gaseous TeEtF, name: ethylfluorotellurium
functional: binary-encounter-Bethe (BEB) theory on G0W0 levels//ωB97X-D3(BJ)
remark: not checked against measurements
electron-impact ionization rate constant (Maxwellian EEDF, Te = 2 eV): 5.9e-16 m³/s
electron-impact ionization rate constant (Maxwellian EEDF, Te = 3 eV): 3.6e-15 m³/s
electron-impact ionization rate constant (Maxwellian EEDF, Te = 5 eV): 2e-14 m³/s
electron-impact ionization rate constant (Maxwellian EEDF, Te = 10 eV): 9.1e-14 m³/s

gaseous Rh(CO)(PH3), name: carbonyl(phosphine)rhodium
functional: binary-encounter-Bethe (BEB) theory on G0W0 levels//ωB97X-D3(BJ)
remark: not checked against measurements
electron-impact ionization rate constant (Maxwellian EEDF, Te = 2 eV): 1.2e-15 m³/s
electron-impact ionization rate constant (Maxwellian EEDF, Te = 3 eV): 6.6e-15 m³/s
electron-impact ionization rate constant (Maxwellian EEDF, Te = 5 eV): 3.1e-14 m³/s
electron-impact ionization rate constant (Maxwellian EEDF, Te = 10 eV): 1.3e-13 m³/s